Ba2O6TiZr (Cm, no. 8), neutral Li interstitial (Li_i), 30-atom cell
functional: GGA-PBEsol
maximum change in position of a host atom: 0.418 Å

Co2Fe5Ni3 (P2/m, no. 10)
functional: EAM (force field)
VRH shear modulus G: 47.62 GPa
polycrystalline Young's modulus (Hill): 128.4 GPa
Poisson's ratio (Voigt–Reuss–Hill average): 0.348
longitudinal wave velocity of the polycrystalline aggregate: 4.935 km s⁻¹
speed of sound (shear waves, polycrystal): 2.384 km s⁻¹
Debye temperature from elastic constants: 354.9 K